C2 K1 O2 Rb1 in Cmcm, -1.5% uniaxial strain along [010] by CHGNet 0.3.0 (machine-learned potential) → energy relative to the unstrained cell 1.043 meV/atom, uniaxial stress, positive in tension -1.260 GPa
O3 Pb1 Zr1 in Amm2, +3% shear strain between [100] and [010] by PET-MAD-S 1.6 (machine-learned potential) → energy relative to the unstrained cell 2.952 meV/atom, shear stress 2.144 GPa
AlB2-type TaB2 in P6/mmm, +1.2% shear strain between [0001] and [11-20] by PET-OMat-S (machine-learned potential) → energy relative to the unstrained cell 0.970 meV/atom, shear stress 2.748 GPa
Mg1 Se2 Te4 Zn5 in P3m1, +0.75% uniaxial strain along [1-100] by DFT-PBEsol → energy relative to the unstrained cell 0.244 meV/atom, uniaxial stress, positive in tension 0.450 GPa
As2 Ga1 In1 in R3̄m, +1.5% biaxial strain in the (11-20) plane by CHGNet 0.3.0 (machine-learned potential) → energy relative to the unstrained cell -7.243 meV/atom, mean in-plane stress, positive in tension 0.130 GPa
zircon (ZrSiO₄), -1% biaxial strain in the (110) plane by DFT-r2SCAN → energy relative to the unstrained cell 2.460 meV/atom, mean in-plane stress, positive in tension -3.400 GPa
KBaP in F-43m, +2.4% biaxial strain in the (110) plane, other dimensions held by DFT (LDA) → energy relative to the unstrained cell 8.581 meV/atom, mean in-plane stress, positive in tension 1.597 GPa
Ru2RhNi2Ga5 in R-3m, +1% uniaxial strain along [0001], other dimensions held by PET-OMat-S (machine-learned potential) → energy relative to the unstrained cell 1.052 meV/atom, uniaxial stress, positive in tension 2.469 GPa
Bi1 Na1 O6 Ti2 in R3, -2.4% biaxial strain in the (0001) plane by PET-OMAD-S (machine-learned potential) → energy relative to the unstrained cell 13.77 meV/atom, mean in-plane stress, positive in tension -8.195 GPa
Rb2 Sb2 Si1 in Ibam, +1% biaxial strain in the (010) plane, other dimensions held by SOGGA → energy relative to the unstrained cell 1.048 meV/atom, mean in-plane stress, positive in tension 0.457 GPa
Ni2GeO4 in Fd-3m, +3% uniaxial strain along [110], other dimensions held by rigid-ion Morse (force field) → energy relative to the unstrained cell 8.581 meV/atom, uniaxial stress, positive in tension 8.730 GPa
Pt4CuZn3 in I4/mmm, -3% biaxial strain in the (110) plane by PET-OMat-S (machine-learned potential) → energy relative to the unstrained cell 21.86 meV/atom, mean in-plane stress, positive in tension -8.074 GPa
CuAu-ordered InGaP₂, +1.2% biaxial strain in the (001) plane by GFN1-xTB (tight binding) → energy relative to the unstrained cell 1.982 meV/atom, mean in-plane stress, positive in tension 1.092 GPa
Co4FePtNi12 in P-1, -2% uniaxial strain along [100] by EAM (force field) → energy relative to the unstrained cell 2.802 meV/atom, uniaxial stress, positive in tension -3.987 GPa
BaAgN in C2/c, +1.2% uniaxial strain along [010] by DFT-r2SCAN → energy relative to the unstrained cell 0.530 meV/atom, uniaxial stress, positive in tension 0.698 GPa
MoIrCo5Al in Amm2, -1.5% biaxial strain in the (100) plane, other dimensions held by DFT-r2SCAN → energy relative to the unstrained cell 11.18 meV/atom, mean in-plane stress, positive in tension -10.32 GPa